{"formula": "In₃Al₆CN₈", "sg": "#1", "case": "dopants on mutually distant sites", "xc": "r2SCAN", "shortest distance between the two C atoms [Å]": 4.599}
{"formula": "α-stannous oxide", "xc": "rVV10", "density of states within about 0.4 eV of the Fermi level [states/eV per atom]": 0.027}
{"formula": "ordered Cd₀.₅Hg₀.₅S", "sg": "#160", "case": "(11-20) face, t_film = 6.3 Å", "xc": "PBE", "ionization energy [eV]": 5.76}
{"formula": "ordered In₀.₇₅Ga₀.₂₅P₀.₅As₀.₅", "sg": "#6", "case": "neutral phosphorus interstitial, 32 atoms per supercell", "xc": "PBEsol", "remark": "doubtful: the moment doesn't fit the electron count, so bands are partly filled on this k-mesh", "net spin moment of the cell [μB]": 0.833, "largest spin moment on one atom [μB]": 0.128}